Simulation summary

* ordered BeSn₀.₅Ge₀.₅P₂ (I-4, tetragonal), Be-on-Ge antisite (Be(Ge)): r²SCAN with HSE06 band edges (remark: further charges may be stable) number of unpaired spins in charge state -1 1, number of unpaired spins in charge state -2 0.00
* F₆NiRu (R-3, rhombohedral), (01-12) slab, top layer half a layer of F, then 2 F, NiRu, 2 F, 2 F and 2 F: r²SCAN+U surface energy σ 0.37 J/m2